Computed values

Q: What does r2SCAN meta-GGA give for LuAuAl (P-62m)?
A: The width of the photon-energy range with hyperbolic dispersion is 0.00 eV and the mean imaginary dielectric constant ε₂ due to interband transitions at wavelengths of 800 to 2500 nm is 26.